Computed values

At the r²SCAN-L level, Sc2Ag [C2/m, monoclinic] shows a N(E) within ~0.4 eV of E_F of 1.460 states/eV per atom.
At the PBEsol level, a neutral H interstitial in Ba2LaTi2O7 [I4/mmm] (24-atom cell) shows a N(E) within ~0.4 eV of E_F of 0.171 states/eV per atom.
According to SCAN+rVV10, LaPdGaN [P4/nmm, tetragonal] has a N(E) within ~0.4 eV of E_F of 0.322 states/eV per atom.
According to mBEEF, Ga substituting for Al (13-fold site) in Ti6Pt7Al16 [Fm-3m] (1 in 16) has a N(E) within ~0.4 eV of E_F of 0.294 states/eV per atom.
According to HSE06, Ag2NiAu [Cmmm, orthorhombic] has a N(E) within ~0.4 eV of E_F of 0.430 states/eV per atom.
At the vdW-DF2 level, Ba2Au [I4/mmm] shows a N(E) within ~0.4 eV of E_F of 0.967 states/eV per atom.
At the PBEsol level, Nb6Mo6Pb2SiGe [R3, rhombohedral] shows a N(E) within ~0.4 eV of E_F of 0.479 states/eV per atom, a G_H of 101.1 GPa, a Young's modulus (Voigt–Reuss–Hill average) of 261.6 GPa, a C11 of 341.6 GPa, a C12 of 140.4 GPa and a C13 of 152.5 GPa.
At the SG4 level, As substituting for Ir in VIr3 [Pm-3m] (1 in 24) shows a N(E) within ~0.4 eV of E_F of 0.761 states/eV per atom.
At the r²SCAN level, In incorporated on the Si sublattice (InSi) in Cr3Si-type Mo3Si (12.5% In) shows a N(E) within ~0.4 eV of E_F of 0.470 states/eV per atom.
At the PBEsol level, a neutral Sr vacancy (10-fold site) in Sr3Cr2O8 [C2] (26-atom cell) shows a N(E) within ~0.4 eV of E_F of 0.452 states/eV per atom, a near-E_F spin polarization of 54.35 %, a total spin magnetic moment of the cell of 1.998 μ_B and a largest atomic spin magnetic moment of 0.744 μ_B.
At the r²SCAN+rVV10 level, S incorporated on the Te sublattice (STe) in Ti5Te4 [I4/m, tetragonal] (1 in 12) shows a N(E) within ~0.4 eV of E_F of 0.823 states/eV per atom.
According to AM05, Au incorporated on the Ag sublattice (AuAg) in WPd2Ag [P4/mmm, tetragonal] (25% Au) has a N(E) within ~0.4 eV of E_F of 0.561 states/eV per atom.